Relaxed structures from a DFT study of interstitial In near the interface of amorphous Al2O3 on amorphous InGa3Zn2O8

They can include metastable forms and reference structures, such as a clean host or a free molecule. Learned potentials proposed many of the starting structures, and made any amorphous part.

A periodic cell (Al52Ga30In11O158Zn20, charge +1), relaxed in r2SCAN:
271
Lattice="11 0 0 0 11 0 0 0 25.3497" pbc="T T T"
Ga 8.354 3.894 0.216
O 7.858 9.383 0.219
O 0.273 9.918 0.283
In 2.509 3.918 0.406
Zn 7.548 0.333 0.69
Zn 3.594 0.704 0.673
O 5.638 7.206 0.779
Ga 5.539 5.243 0.937
Ga 9.576 9.106 0.916
Ga 3.397 7.345 1.003
O 8.928 5.465 1.137
O 5.778 3.203 1.198
O 3.679 5.481 1.155
In 10.953 6.201 1.219
O 1.491 7.737 1.197
O 8.969 2.824 1.612
O 2.972 2.32 1.666
Zn 10.92 2.891 1.69
O 3.268 10.151 1.743
O 0.355 1.006 1.764
Zn 1.426 9.725 1.9
O 8.971 10.569 2.121
O 6.259 0.369 2.157
O 0.747 4.503 2.33
O 9.85 7.806 2.318
Ga 6.015 2.104 2.604
Zn 8.284 6.429 2.726
O 5.998 5.505 2.786
O 3.902 7.853 2.759
Ga 10.268 0.398 3.143
O 7.248 8.015 3.115
Ga 5.603 7.298 3.24
Zn 8.66 3.697 3.253
Ga 2.785 2.036 3.44
In 7.265 10.03 3.439
Ga 3.831 9.921 3.457
O 0.352 9.849 3.599
O 4.619 2.554 3.848
Zn 4.729 4.58 3.845
O 0.95 6.764 3.906
Ga 10.686 8.093 3.95
O 7.236 2.475 3.953
O 2.822 0.386 4.147
Ga 1.244 4.867 4.068
O 9.987 1.876 4.271
O 8.722 5.269 4.269
Zn 2.797 7.192 4.313
O 5.403 9.872 4.396
O 1.728 2.993 4.561
O 3.102 5.249 4.678
O 8.624 10.71 4.901
O 2.95 8.964 5.047
O 5.153 7.3 5.098
Zn 1.569 10.364 5.127
Ga 8.297 1.549 5.201
Ga 5.495 2.482 5.528
O 5.869 4.303 5.592
O 10.01 8.017 5.635
Zn 10.705 2.935 5.811
O 0.507 4.735 5.821
Ga 4.645 8.922 5.951
In 7.778 5.051 6.135
O 6.666 1.22 6.178
Zn 4.746 5.917 6.287
O 8.749 2.931 6.469
In 2.42 3.875 6.496
Zn 10.71 6.343 6.576
In 9.084 9.592 6.643
O 4.046 2.49 6.711
O 0.496 10.327 6.678
O 4.563 10.504 7.006
O 7.061 9.174 7.178
O 0.931 2.487 7.418
Ga 6.346 10.848 7.435
O 9.13 5.776 7.464
O 1.245 7.088 7.522
O 6.264 6.062 7.569
O 3.597 5.174 7.693
Zn 1.466 0.607 7.762
O 4.19 8.085 7.771
Ga 0.8 8.795 7.763
O 8.773 0.279 8.004
Ga 4.422 1.911 8.399
In 8.04 2.252 8.396
O 10.061 8.978 8.527
O 6.122 1.235 8.743
Zn 2.82 6.79 8.704
In 6.169 7.854 8.746
Ga 3.847 9.812 8.652
Ga 5.265 4.949 8.752
O 3.123 0.76 8.878
O 2.006 9.563 8.868
O 6.997 4.063 9.108
Ga 0.303 2.752 9.172
Zn 8.735 5.194 9.223
O 9.58 3.249 9.524
O 0.228 0.875 9.639
O 4.409 3.348 9.597
O 5.497 9.739 9.595
Ga 9.606 10.852 9.68
O 1.539 3.964 9.827
O 4.836 6.339 9.944
O 7.768 7.32 9.951
Ga 9.49 7.936 9.951
Zn 1.905 0.057 10.36
O 10.008 6.242 10.397
O 8.264 0.905 10.541
Zn 6.339 0.202 10.6
O 2.077 6.891 10.63
Ga 2.987 3.338 10.816
O 9.833 9.464 11.019
In 6.333 3.332 11.098
In 0.676 5.394 11.209
O 2.967 9.762 11.282
O 2.422 1.722 11.494
In 9.215 2.452 11.718
Ga 4.446 6.393 11.757
Zn 7.896 6.371 11.762
Ga 2.169 8.262 11.894
O 3.68 4.606 12.008
O 10.936 3.55 12.089
O 8.119 4.449 12.14
O 5.318 0.854 12.155
O 6.097 6.912 12.409
Zn 3.705 10.982 12.587
O 10.343 0.979 12.848
Ga 1.119 1.455 12.825
Ga 9.88 9.125 12.872
O 3.499 7.469 12.971
O 8.526 7.843 12.986
O 0.635 8.31 13.012
O 0.71 5.63 13.307
Ga 6.23 1.735 13.483
O 2 10.97 13.518
Ga 6.768 8.231 13.581
O 8.084 2.066 13.675
O 6.015 3.591 13.741
Zn 4.117 4.087 13.791
O 6.629 10.027 13.847
Al 0.186 4.047 13.869
Al 7.86 4.056 13.886
O 1.406 2.757 14.023
Al 0.734 7.052 14.299
O 9.735 9.997 14.483
Ga 9.485 0.901 14.638
O 9.556 4.023 14.6
O 7.512 5.587 14.806
Al 3.78 7.492 14.822
O 4.229 5.685 15
O 5.793 7.596 15.11
O 3.446 9.29 15.108
O 5.566 1.317 15.192
Al 2.067 10.442 15.178
O 2.133 6.817 15.287
O 10.368 7.262 15.356
Al 6.533 10.804 15.399
O 3.337 3.414 15.524
Al 5.894 5.776 15.648
Al 8.805 6.477 15.741
Al 1.536 2.503 15.816
O 0.867 4.291 15.821
O 10.595 1.905 15.888
Al 2.566 5.13 15.858
O 8.125 0.34 15.973
O 2.35 0.943 16.045
Al 9.995 8.975 15.995
O 8.303 8.194 16.105
O 0.735 9.631 16.053
Al 4.842 2.684 16.195
Al 9.868 3.561 16.393
O 5.861 4.118 16.507
O 5.793 9.767 16.576
Al 6.645 8.184 16.778
Al 4.128 9.328 16.771
O 9.057 5.174 16.945
O 8.168 2.867 16.959
O 4.121 7.614 17.031
O 6.749 6.356 17.2
Al 7.385 4.417 17.386
Al 8.058 1.215 17.515
O 2.66 5.286 17.605
O 2.968 10.189 17.649
O 4.392 1.942 17.685
O 1.646 2.575 17.763
Al 1.221 9.617 17.787
Al 2.773 1.021 17.923
O 10.276 9.12 18.102
O 10.426 3.473 18.197
Al 2.944 6.956 18.16
O 1.491 7.951 18.245
O 6.624 0.618 18.348
Al 1.304 4.33 18.374
O 9.467 0.828 18.505
Al 0.028 1.807 18.536
O 6.958 8.524 18.499
O 1.002 0.219 18.576
O 0.232 5.725 18.603
Al 9.572 5.055 18.965
Al 7.355 6.823 18.965
Al 10.853 7.431 18.969
O 7.614 4.773 19.106
O 9.102 6.86 19.093
Al 5.22 1.554 19.232
Al 6.473 10.056 19.399
Al 9.553 10.251 19.353
O 4.814 9.349 19.643
O 3.477 0.933 19.684
O 3.553 6.791 19.786
O 6.049 2.906 20.144
O 1.996 4.242 20.085
O 6.053 6.434 20.106
O 0.579 1.907 20.246
O 8.059 10.099 20.238
Al 1.096 0.158 20.476
Al 6.232 4.693 20.539
O 5.793 0.453 20.637
Al 5 7.831 20.637
O 2.199 9.739 20.593
O 9.886 4.699 20.688
O 0.279 7.498 20.69
Al 3.879 10.467 20.686
Al 3.037 5.5 20.844
O 10.549 10.326 20.769
Al 1.406 3.029 21.259
O 4.468 4.613 21.412
Al 6.659 1.805 21.494
Al 1.82 8.154 21.541
Al 0.138 5.829 21.555
O 6.345 8.592 21.61
O 1.894 6.256 21.946
O 3.687 8.197 21.889
Al 7.701 9.582 21.901
O 8.339 2.349 21.965
O 7.273 4.885 22.039
Al 8.951 4.206 22.142
O 1.103 0.415 22.273
O 2.784 2.445 22.261
O 0.519 3.988 22.405
O 4.003 10.923 22.496
Al 10.72 10.19 22.59
Al 4.219 3.394 22.669
O 9.192 9.069 22.722
O 9.872 6.034 22.786
O 7.193 0.116 22.856
O 5.709 2.46 22.851
O 0.909 8.843 23.041
Al 2.574 0.823 23.051
Al 6.654 5.779 23.446
Al 8.539 1.383 23.465
O 5.08 6.405 23.489
Al 9.324 7.482 23.547
Al 4.286 7.925 23.495
Al 5.464 10.811 23.536
O 10.035 0.495 23.879
O 9.321 3.753 23.935
O 7.656 7.122 24.044
Al 0.083 3.986 24.072
O 5.458 9.152 24.158
O 4.106 3.505 24.427
O 2.954 8.039 24.649
O 2.15 0.57 24.705
Al 5.759 2.61 24.766
O 6.692 4.585 24.821
Al 1.124 8.412 24.785
O 5.173 0.879 24.907
O 7.584 1.935 24.867
O 0.965 5.19 24.994
O 10.335 7.723 24.99
O 0.558 2.622 25.094
Al 6.651 8.2 25.073
Al 0.442 0.774 25.234

A periodic cell (Al52Ga30In11O158Zn20, charge +2, net moment 1 μB), relaxed in r2SCAN:
271
Lattice="11 0 0 0 11 0 0 0 25.3497" pbc="T T T"
O 7.849 9.374 0.226
Ga 8.324 3.895 0.263
O 0.28 9.922 0.297
In 2.518 3.915 0.411
Zn 7.454 0.296 0.6
Zn 3.612 0.69 0.674
O 5.62 7.207 0.752
Ga 5.539 5.245 0.931
Ga 9.577 9.113 0.923
Ga 3.423 7.35 0.995
O 8.94 5.473 1.107
O 5.813 3.205 1.196
O 3.683 5.478 1.161
In 10.968 6.211 1.213
O 1.508 7.739 1.196
O 8.995 2.829 1.627
O 2.996 2.311 1.663
Zn 10.94 2.899 1.698
O 0.38 1.018 1.784
O 3.278 10.145 1.755
Zn 1.439 9.7 1.91
O 8.986 10.56 2.131
O 6.261 0.356 2.152
O 0.769 4.512 2.321
O 9.863 7.798 2.322
Ga 6.03 2.093 2.599
Zn 8.296 6.41 2.716
O 6.011 5.506 2.778
O 3.925 7.847 2.767
Ga 10.281 0.395 3.142
O 7.266 8.001 3.111
Zn 8.682 3.658 3.285
Ga 5.621 7.291 3.263
Ga 2.792 2.018 3.432
In 7.289 10.023 3.419
Ga 3.859 9.916 3.463
O 0.364 9.842 3.613
O 4.628 2.545 3.839
Zn 4.741 4.567 3.828
O 0.967 6.762 3.908
O 7.245 2.447 3.962
Ga 10.696 8.082 3.957
Ga 1.256 4.867 4.06
O 2.853 0.379 4.168
O 9.983 1.863 4.292
O 8.743 5.253 4.265
Zn 2.813 7.184 4.304
O 5.431 9.854 4.404
O 1.735 2.987 4.549
O 3.121 5.242 4.688
O 8.621 10.684 4.929
O 5.192 7.278 5.121
O 2.977 8.944 5.062
Zn 1.592 10.338 5.121
Ga 8.297 1.522 5.222
Ga 5.496 2.463 5.517
O 5.881 4.28 5.582
O 10.054 8.004 5.662
Zn 10.693 2.95 5.811
O 0.517 4.734 5.815
Ga 4.673 8.902 5.952
In 7.801 5.023 6.124
O 6.658 1.2 6.177
Zn 4.779 5.879 6.289
O 8.737 2.909 6.501
In 2.437 3.871 6.469
Zn 10.719 6.322 6.609
O 4.049 2.47 6.716
In 9.086 9.56 6.654
O 0.556 10.317 6.707
O 4.586 10.466 7.038
O 7.071 9.131 7.204
O 0.931 2.512 7.42
Ga 6.38 10.825 7.421
O 9.141 5.724 7.487
O 6.31 5.978 7.584
O 1.242 7.058 7.588
Zn 1.49 0.656 7.697
O 3.623 5.131 7.711
O 4.225 8.04 7.778
Ga 0.823 8.784 7.784
O 8.718 0.261 8.028
Ga 4.412 1.856 8.39
In 8.011 2.265 8.446
O 10.078 8.989 8.534
O 6.11 1.197 8.742
Ga 5.28 4.891 8.749
Zn 2.858 6.778 8.682
In 6.189 7.797 8.75
Ga 3.865 9.76 8.67
O 3.089 0.719 8.856
O 2.043 9.437 8.954
Ga 0.295 2.769 9.164
O 6.954 4.011 9.317
Zn 8.733 5.218 9.271
O 9.58 3.27 9.537
O 0.2 0.887 9.645
O 5.499 9.674 9.647
O 4.427 3.258 9.65
Ga 9.574 10.875 9.686
O 1.546 3.97 9.846
O 4.918 6.276 9.946
O 7.812 7.233 9.935
Ga 9.508 7.942 9.951
Zn 1.85 0.001 10.307
O 10.118 6.285 10.367
Zn 6.349 0.18 10.538
O 8.227 0.977 10.55
Ga 2.963 3.297 10.812
O 2.333 6.859 10.761
O 9.763 9.489 11.021
In 0.737 5.437 11.22
In 6.072 3.592 11.296
O 3.005 9.825 11.3
O 2.415 1.686 11.504
In 9.246 2.481 11.689
Ga 4.284 6.485 11.694
Zn 7.752 6.43 11.783
O 5.372 1.145 11.993
O 3.864 4.524 11.961
Ga 2.198 8.357 11.968
O 10.905 3.628 12.091
O 7.996 4.432 12.083
O 5.971 7.039 12.357
Zn 3.713 0.19 12.462
O 10.34 0.987 12.84
Ga 1.121 1.406 12.862
Ga 9.833 9.13 12.872
O 8.416 7.91 12.98
O 0.598 8.313 12.975
O 3.454 7.512 13.061
O 0.815 5.633 13.315
Ga 6.281 1.592 13.531
O 5.991 3.51 13.542
O 2.065 10.968 13.539
Ga 6.654 8.337 13.552
O 8.088 2.073 13.66
Zn 4.09 4.083 13.823
O 6.515 10.178 13.841
Al 7.861 4.036 13.864
Al 0.203 4.066 13.865
O 1.416 2.759 13.999
Al 0.754 7.071 14.29
O 9.708 10.006 14.479
Ga 9.483 0.904 14.643
O 9.549 4.05 14.557
O 7.475 5.575 14.747
Al 3.764 7.519 14.893
O 4.215 5.697 14.992
O 5.793 7.628 15.104
O 5.543 1.346 15.226
O 3.467 9.304 15.179
Al 2.107 10.452 15.213
O 2.109 6.842 15.34
O 10.344 7.272 15.286
O 3.317 3.432 15.531
Al 6.494 10.829 15.482
Al 5.881 5.801 15.63
Al 8.786 6.481 15.686
Al 1.517 2.511 15.811
O 0.843 4.297 15.787
O 10.588 1.926 15.853
Al 2.534 5.146 15.866
O 8.108 0.358 15.973
Al 9.993 8.975 15.991
O 0.73 9.642 16.04
O 2.352 0.971 16.055
O 8.302 8.194 16.097
Al 4.804 2.698 16.231
Al 9.86 3.579 16.374
O 5.87 4.112 16.428
O 5.79 9.748 16.616
Al 6.662 8.177 16.794
O 8.161 2.875 16.927
O 9.043 5.188 16.895
Al 4.125 9.317 16.86
O 4.104 7.59 17.034
O 6.736 6.345 17.176
Al 7.379 4.425 17.355
Al 8.041 1.234 17.527
O 2.644 5.274 17.608
O 4.371 1.971 17.722
O 2.934 10.209 17.654
O 1.62 2.593 17.761
Al 1.194 9.627 17.789
Al 2.747 1.039 17.946
O 10.263 9.129 18.091
O 10.401 3.484 18.182
Al 2.914 6.945 18.167
O 6.606 0.617 18.336
O 1.476 7.96 18.252
Al 1.296 4.333 18.398
O 9.457 0.846 18.496
Al 0.008 1.824 18.548
O 6.953 8.496 18.515
O 0.976 0.234 18.573
O 0.223 5.732 18.582
Al 9.566 5.058 18.95
Al 7.344 6.797 18.98
Al 10.838 7.432 18.977
O 7.612 4.761 19.079
O 9.092 6.854 19.083
Al 5.213 1.55 19.258
Al 9.548 10.272 19.35
Al 6.452 10.027 19.425
O 4.765 9.327 19.576
O 3.435 0.941 19.698
O 3.534 6.776 19.784
O 1.983 4.248 20.1
O 6.029 6.393 20.096
O 0.565 1.919 20.248
O 6.075 2.857 20.188
O 8.056 10.139 20.226
Al 1.095 0.166 20.475
O 5.736 0.406 20.612
Al 6.218 4.65 20.55
Al 4.983 7.816 20.599
O 2.185 9.737 20.589
O 9.893 4.723 20.673
O 0.26 7.487 20.702
Al 3.875 10.459 20.674
O 10.545 10.332 20.766
Al 3.034 5.497 20.864
Al 1.406 3.023 21.268
O 4.46 4.591 21.41
Al 1.808 8.165 21.543
O 6.354 8.613 21.498
Al 6.689 1.694 21.564
Al 0.138 5.824 21.57
O 8.365 2.375 21.948
O 3.688 8.201 21.868
Al 7.685 9.618 21.893
O 7.277 4.892 22.033
O 1.889 6.261 21.961
Al 8.95 4.224 22.103
O 1.09 0.431 22.27
O 2.776 2.449 22.277
O 0.504 3.983 22.403
O 3.982 10.918 22.494
Al 10.703 10.216 22.594
Al 4.226 3.379 22.675
O 9.176 9.088 22.729
O 7.104 0.134 22.774
O 9.857 5.983 22.826
O 5.714 2.453 22.863
O 0.897 8.859 23.041
Al 2.564 0.819 23.05
Al 6.649 5.785 23.433
O 5.072 6.4 23.458
Al 9.323 7.486 23.542
Al 4.277 7.919 23.477
Al 5.452 10.807 23.513
Al 8.763 1.724 23.561
O 10.073 0.561 23.913
O 9.334 3.602 23.929
O 7.649 7.132 24.02
Al 0.102 3.986 24.076
O 5.466 9.139 24.118
O 4.117 3.496 24.437
O 2.956 8.043 24.64
O 2.165 0.562 24.71
Al 5.764 2.597 24.761
O 6.706 4.603 24.816
Al 1.128 8.424 24.783
O 5.209 0.851 24.923
O 7.586 1.961 24.88
O 0.968 5.199 24.986
O 10.336 7.731 24.986
O 0.596 2.633 25.108
Al 6.645 8.198 25.056
Al 0.469 0.776 25.258

A periodic cell (Al52Ga30In11O158Zn20, charge +2, net moment 1 μB), relaxed in r2SCAN:
271
Lattice="11 0 0 0 11 0 0 0 25.3497" pbc="T T T"
Ga 8.364 3.86 0.228
O 7.873 9.379 0.228
O 0.256 9.925 0.253
In 2.521 3.938 0.409
Zn 3.597 0.725 0.645
Zn 7.599 0.344 0.667
O 5.853 7.179 0.937
Ga 9.589 9.082 0.915
Ga 5.564 5.212 0.952
Ga 3.25 7.335 1.037
O 3.704 5.519 1.125
O 5.784 3.182 1.207
O 8.922 5.428 1.163
In 10.923 6.175 1.2
O 1.418 7.747 1.207
O 8.998 2.776 1.609
O 2.984 2.333 1.652
Zn 10.953 2.878 1.697
O 3.262 10.13 1.657
O 0.385 0.978 1.772
Zn 1.4 9.867 1.876
O 6.309 0.366 2.115
O 9.01 10.559 2.104
O 0.773 4.503 2.33
O 9.852 7.779 2.331
Ga 6.026 2.08 2.616
O 3.912 7.856 2.728
O 5.993 5.434 2.821
Zn 8.316 6.383 2.784
Ga 5.646 7.268 3.037
Ga 10.273 0.392 3.164
Zn 8.705 3.593 3.284
O 7.294 7.961 3.291
Ga 2.799 2.034 3.422
Ga 3.819 9.899 3.367
In 7.319 10.002 3.371
O 0.369 9.844 3.598
O 4.629 2.51 3.874
Zn 4.777 4.531 3.929
O 1.035 6.76 3.928
Ga 10.754 8.073 3.928
O 7.229 2.425 3.993
O 2.813 0.361 4.066
Ga 1.269 4.863 4.075
O 9.961 1.873 4.273
O 8.749 5.18 4.287
O 5.424 9.966 4.272
Zn 2.89 7.176 4.369
O 1.738 2.978 4.547
O 3.139 5.213 4.746
O 8.663 10.67 4.873
O 3.024 8.982 5.024
O 5.118 7.3 5.074
Zn 1.613 10.338 5.109
Ga 8.261 1.475 5.245
Ga 5.488 2.374 5.568
O 10.092 7.999 5.628
O 5.857 4.213 5.69
Zn 10.713 2.905 5.797
O 0.523 4.702 5.828
Ga 4.826 9.008 5.756
In 7.792 4.953 6.137
O 6.626 1.075 6.203
Zn 4.764 5.926 6.301
O 8.753 2.845 6.5
In 2.447 3.838 6.488
Zn 10.707 6.306 6.562
In 9.053 9.511 6.597
O 4.013 2.39 6.742
O 0.555 10.336 6.669
O 7.038 9.049 7.058
O 4.595 10.204 7.125
O 0.962 2.449 7.402
O 9.122 5.745 7.444
O 1.255 7.077 7.485
O 6.269 6.028 7.587
Ga 6.379 10.726 7.619
Zn 1.575 0.592 7.704
O 3.633 5.125 7.747
Ga 0.801 8.793 7.726
O 8.61 0.157 8.024
Ga 4.415 1.849 8.444
In 8.031 2.219 8.432
O 4.252 7.841 8.537
O 10.059 8.974 8.496
Ga 5.298 4.859 8.712
Zn 2.703 6.706 8.709
In 6.343 7.818 8.724
O 6.119 1.256 8.754
O 3.166 0.625 8.883
O 1.968 9.458 8.933
Ga 3.879 9.642 8.86
Ga 0.311 2.727 9.137
O 7.019 3.975 9.12
Zn 8.844 5.191 9.241
O 9.604 3.257 9.513
O 5.782 9.809 9.505
O 0.183 0.852 9.605
Ga 9.577 10.818 9.648
O 4.424 3.22 9.697
O 1.558 3.92 9.812
O 7.915 7.174 9.922
Ga 9.615 7.898 9.946
O 10.326 6.263 10.212
Zn 1.836 10.988 10.298
O 5.311 5.646 10.402
O 8.289 0.964 10.523
Zn 6.398 0.291 10.6
Ga 2.959 3.255 10.836
O 2.432 6.828 10.76
O 9.81 9.456 11.003
In 6.201 3.804 11.163
In 0.826 5.368 11.248
O 3.098 9.774 11.205
O 2.357 1.633 11.475
In 9.227 2.492 11.67
Ga 4.222 6.411 11.741
Zn 7.645 6.525 11.781
Ga 2.221 8.36 11.946
O 5.306 1.08 12.023
O 10.923 3.582 12.096
O 3.412 4.565 12.08
O 8.061 4.567 12.066
O 5.889 7.216 12.317
Zn 3.687 0.147 12.459
Ga 1.079 1.418 12.842
O 10.293 0.997 12.852
O 0.609 8.323 12.945
Ga 9.828 9.141 12.867
O 8.393 7.951 12.984
O 3.394 7.489 13.089
O 0.748 5.64 13.319
O 5.933 3.644 13.419
Ga 6.216 1.748 13.456
O 2.013 10.932 13.478
O 8.039 2.167 13.626
Ga 6.625 8.404 13.551
Zn 4.014 4.087 13.808
Al 7.874 4.106 13.82
O 6.518 10.213 13.826
Al 0.192 4.061 13.871
O 1.396 2.74 14.012
Al 0.749 7.086 14.272
O 9.71 10.023 14.479
Ga 9.464 0.927 14.637
O 9.541 4.074 14.561
O 7.465 5.611 14.739
Al 3.737 7.522 14.9
O 4.199 5.71 15.001
O 5.778 7.654 15.103
O 3.442 9.323 15.145
O 5.535 1.43 15.171
Al 2.071 10.458 15.167
O 10.338 7.297 15.269
O 2.083 6.848 15.351
Al 6.473 10.902 15.428
O 3.294 3.446 15.543
Al 5.869 5.828 15.62
Al 8.783 6.505 15.673
Al 1.505 2.513 15.815
O 0.831 4.299 15.796
O 8.087 0.411 15.947
O 10.566 1.939 15.863
Al 2.518 5.158 15.873
O 2.333 0.961 16.034
Al 9.99 8.987 15.98
O 0.728 9.648 16.032
O 8.3 8.215 16.093
Al 4.794 2.736 16.219
Al 9.854 3.605 16.375
O 5.868 4.139 16.416
O 5.78 9.808 16.576
Al 6.649 8.221 16.76
Al 4.118 9.356 16.805
O 8.158 2.908 16.947
O 9.036 5.217 16.892
O 4.092 7.631 17.02
O 6.722 6.378 17.171
Al 7.373 4.46 17.35
Al 8.047 1.261 17.512
O 2.638 5.295 17.615
O 4.366 1.976 17.696
O 2.951 10.216 17.667
O 1.619 2.593 17.756
Al 1.201 9.637 17.775
Al 2.746 1.041 17.931
O 10.262 9.141 18.081
O 10.403 3.498 18.185
Al 2.919 6.971 18.163
O 1.472 7.973 18.242
O 6.607 0.652 18.33
Al 1.288 4.343 18.397
O 9.45 0.849 18.495
Al 0.005 1.832 18.545
O 6.943 8.546 18.483
O 0.983 0.24 18.568
O 0.215 5.741 18.6
Al 9.553 5.075 18.966
Al 7.34 6.844 18.95
Al 10.839 7.448 18.969
O 7.597 4.803 19.076
O 9.087 6.881 19.085
Al 5.202 1.583 19.237
Al 9.542 10.269 19.342
Al 6.464 10.084 19.388
O 4.809 9.366 19.643
O 3.459 0.955 19.689
O 3.538 6.809 19.783
O 6.029 2.938 20.142
O 1.996 4.252 20.092
O 6.045 6.46 20.101
O 0.573 1.922 20.243
O 8.047 10.111 20.228
Al 1.096 0.167 20.469
Al 6.222 4.721 20.544
O 5.786 0.48 20.624
Al 4.991 7.85 20.645
O 2.205 9.744 20.597
O 9.873 4.708 20.682
O 0.272 7.507 20.686
Al 3.877 10.49 20.684
O 10.545 10.338 20.754
Al 3.03 5.52 20.851
Al 1.408 3.032 21.265
O 4.466 4.657 21.44
Al 6.647 1.831 21.491
Al 0.132 5.834 21.548
Al 1.816 8.159 21.544
O 6.327 8.612 21.628
O 1.879 6.263 21.949
O 3.688 8.167 21.914
Al 7.696 9.592 21.894
O 8.329 2.364 21.953
O 7.263 4.905 22.04
Al 8.947 4.227 22.146
O 1.106 0.426 22.261
O 2.792 2.453 22.26
O 0.513 3.991 22.401
O 4.01 10.914 22.496
Al 10.717 10.2 22.577
Al 4.217 3.413 22.679
O 9.19 9.076 22.706
O 5.711 2.488 22.848
O 9.865 6.034 22.776
O 7.187 0.117 22.854
Al 2.58 0.825 23.043
O 0.902 8.852 23.035
Al 8.535 1.392 23.445
Al 6.657 5.772 23.471
Al 9.322 7.489 23.527
Al 4.273 7.922 23.532
Al 5.467 10.787 23.546
O 5.094 6.419 23.632
O 10.032 0.507 23.856
O 9.321 3.76 23.934
O 7.665 7.121 24.032
Al 0.083 3.981 24.069
O 5.451 9.136 24.207
O 4.109 3.512 24.436
O 2.14 0.58 24.693
O 2.925 8.035 24.67
Al 5.766 2.612 24.763
O 6.703 4.562 24.829
Al 1.097 8.423 24.781
O 5.173 0.886 24.887
O 7.594 1.942 24.855
O 0.971 5.187 24.987
O 10.323 7.715 24.979
O 0.545 2.62 25.1
Al 6.677 8.181 25.089
Al 0.43 0.782 25.208
